Task: estimate the transition-state theory on HSE06-D3(BJ)//r2SCAN+rVV10 result for tetrakis(ethylmethylamido)hafnium adsorbed on a full inhibitor layer of acetylacetone (enol) (bound by Hacac + OH* → C5H7O2* + H2O; 3.3 per nm²) on amorphous HfO<sub>2</sub> film surface with an areal OH density of 6.7/nm² (1.19 nm² slab cell, gas phase at 10 Pa) (remark: not checked against measurements; crowded by its periodic images; one patch of a glass that a learned potential made; with estimated vibrations).
Answer: log10 of the equilibrium fractional coverage by the intact molecule, ignoring reactions (250 °C) -9.5

Task: estimate the transition-state theory on rev-vdW-DF2//r2SCAN+rVV10 result for MoCl5 adsorbed on a full inhibitor layer of benzotriazole (bound by benzotriazole + OH* → C6H4N3* + H2O; 3.6 per nm²) on amorphous Al2O3 with 7.2 OH per nm² (1.11 nm² cell, gas at 10 Pa) (remark: not checked against measurements; one patch of a glass that a learned potential made; the slab has a lower form; with estimated vibrations).
Answer: log10 of the equilibrium fractional coverage by the intact molecule, ignoring reactions (400 °C) -8.8

Task: estimate the transition-state theory on rev-vdW-DF2//r2SCAN+rVV10 result for dicarbonyl(cyclopentadienyl)(ethyl)ruthenium adsorbed on a full inhibitor layer of (dimethylamino)trimethylsilane (bound by SiMe3(NMe2) → SiC5H14N* + ½ H2; 1.9 per nm²) on clean Ru(0001) (1.57 nm² slab cell, gas phase at 10 Pa) (remark: not checked against measurements; with estimated vibrations).
Answer: log10 of the equilibrium fractional coverage by the intact molecule, ignoring reactions (250 °C) -10.4

Task: estimate the transition-state theory on HSE06-D3(BJ)//r2SCAN+rVV10 result for tricarbonyl(trimethylenemethane)ruthenium adsorbed on a full inhibitor layer of trichloro(propyl)silane (bound by Si(nPr)Cl3 + H* → SiC3H7Cl2* + HCl; 2.6 per nm²) on amorphous Si3N4 with 4.3 NH2 and 4.3 NH per nm² (1.16 nm² cell, gas at 10 Pa) (remark: not checked against measurements; one patch of a glass that a learned potential made; the slab has a lower form; with estimated vibrations).
Answer: log10 of the equilibrium fractional coverage by the intact molecule, ignoring reactions (250 °C) -8.3

Task: estimate the transition-state theory on optB88-vdW//r2SCAN+rVV10 result for tetrakis(dimethylamido)zirconium adsorbed on a full inhibitor layer of acetic acid (bound by AcOH → C2H3O2* + ½ H2; 6.7 per nm²), less one molecule per cell, on clean Cu(111) (1.48 nm² slab cell, gas phase at 10 Pa) (remark: not checked against measurements; with estimated vibrations).
Answer: log10 of the equilibrium fractional coverage by the intact molecule, ignoring reactions (250 °C) -6.4

Task: estimate the transition-state theory on optB88-vdW//r2SCAN+rVV10 result for MoF6 adsorbed on a full inhibitor layer of acetic acid (bound by AcOH + OH* → C2H3O2* + H2O; 3.4 per nm²) on amorphous SiO<sub>2</sub> film surface with an areal OH density of 4.1/nm² (1.45 nm² slab cell, gas phase at 10 Pa) (remark: not checked against measurements; one patch of a glass that a learned potential made; the slab has a lower form; with estimated vibrations).
Answer: log10 of the equilibrium fractional coverage by the intact molecule, ignoring reactions (400 °C) -11.6

Task: estimate the transition-state theory on rev-vdW-DF2//r2SCAN+rVV10 result for bis(ethylbenzene)molybdenum adsorbed on a full inhibitor layer of 3-hexyne (bound by hexyne → C6H9* + ½ H2; 3.4 per nm²) on bare W(110) (1.48 nm² cell, gas at 10 Pa) (remark: not checked against measurements; a structure isn't fully relaxed; with estimated vibrations).
Answer: log10 of the equilibrium fractional coverage by the intact molecule, ignoring reactions (250 °C) -8.1

Q: What does transition-state theory on optB88-vdW//r2SCAN+rVV10 give for Mo(CO)6 adsorbed on a full inhibitor layer of 2,2,6,6-tetramethyl-3,5-heptanedione (enol) (bound by Hthd → C11H19O2* + ½ H2; 1.3 per nm²), less one molecule per cell, on bare Mo(110) (1.54 nm² cell, gas at 10 Pa) (remark: not checked against measurements; the adsorbed molecule has taken so much charge that it has all but reacted; with estimated vibrations)?
A: The log10 of the equilibrium fractional coverage by the intact molecule, ignoring reactions (250 °C) is 0.0.

Task: estimate the transition-state theory on rev-vdW-DF2//r2SCAN+rVV10 result for bis(ethylcyclopentadienyl)ruthenium adsorbed on a full inhibitor layer of butanethiol (bound by BuSH + OH* → C4H9S* + H2O; 5.6 per nm²), less one molecule per cell, on Cu2O(100) with 5.6 bridging OH per nm² (a model of copper's native oxide) (1.43 nm² cell, gas at 10 Pa) (remark: not checked against measurements; with estimated vibrations).
Answer: log10 of the equilibrium fractional coverage by the intact molecule, ignoring reactions (250 °C) -9.3

Q: What does transition-state theory on optB88-vdW//r2SCAN+rVV10 give for MoO2Cl2 adsorbed on a full inhibitor layer of trimethoxy(propyl)silane (bound by Si(nPr)(OMe)3 + H* → SiC5H13O2* + CH4O; 1.8 per nm²) on TiN(111), with a full layer of O in the places of the next N, and H on one O in three (1.62 nm² cell, gas at 10 Pa) (remark: not checked against measurements; the adsorbed precursor is ionized, so this holds only at about one per cell; with estimated vibrations)?
A: The log10 of the equilibrium fractional coverage by the intact molecule, ignoring reactions (400 °C) is -6.3.

Q: What does transition-state theory on HSE06-D3(BJ)//r2SCAN+rVV10 give for tricarbonyl(trimethylenemethane)ruthenium adsorbed on a full inhibitor layer of butanethiol (bound by BuSH + OH* → C4H9S* + H2O; 2.7 per nm²), less one molecule per cell, on amorphous TiO<sub>2</sub> film surface with an areal OH density of 4.1/nm² (1.46 nm² slab cell, gas phase at 10 Pa) (remark: not checked against measurements; one patch of a glass that a learned potential made; with estimated vibrations)?
A: The log10 of the equilibrium fractional coverage by the intact molecule, ignoring reactions (250 °C) is -7.8.

Q: What does transition-state theory on optB88-vdW//r2SCAN+rVV10 give for tricarbonyl(trimethylenemethane)ruthenium adsorbed on a full inhibitor layer of butanal (bound by butanal → C4H7O* + H*; 3.8 per nm²) on clean C54-TiSi<sub>2</sub>(001) surface (1.57 nm² slab cell, gas phase at 10 Pa) (remark: not checked against measurements; the inhibitors move aside, over an unknown barrier; the slab has a lower form; with estimated vibrations)?
A: The log10 of the equilibrium fractional coverage by the intact molecule, ignoring reactions (250 °C) is -5.8.

Q: What does transition-state theory on optB88-vdW//r2SCAN+rVV10 give for MoCl5 adsorbed on bare (010) surface plane of NiSi (Pnma indexing, shortest cell edge along b) (1.13 nm² slab cell, gas phase at 10 Pa) (remark: not checked against measurements; the slab has a lower form)?
A: The log10 of the equilibrium fractional coverage by the intact molecule, ignoring reactions (250 °C) is 0.0.

Task: estimate the transition-state theory on HSE06-D3(BJ)//r2SCAN+rVV10 result for butylphosphonic acid adsorbed on hydroxylated monoclinic ZrO<sub>2</sub>(-111) with 4.5 bridging OH nm⁻² (1.33 nm² slab cell, gas phase at 10 Pa) (remark: not checked against measurements; includes a rearrangement of the surface).
Answer: log10 of the equilibrium fractional coverage by the intact molecule, ignoring reactions (250 °C) 0.0